First-principles data

compound; case; method; remark; activation barrier (from the adsorbed state) [eV]; transition-state energy (relative to the separated reactants) [eV]; reverse barrier (from the adsorbed products) [eV]; overall barrier (largest rise from any state to a later one, desorption included) [eV]
bare α-quartz SiO2(0001) closed by siloxane bridges; "etch step (*O)SiF3 + HCl(g) → *OH + SiClF3(g) (HCl breaking the last Si-O back bond; once the site has reacted with 3 HF), periodic slab with a lateral area of 1.44 nm²"; rev-vdW-DF2//r2SCAN+rVV10; r2SCAN+rVV10 missed its lab check on barriers; 1.25; 1.03; 1.06; 1.25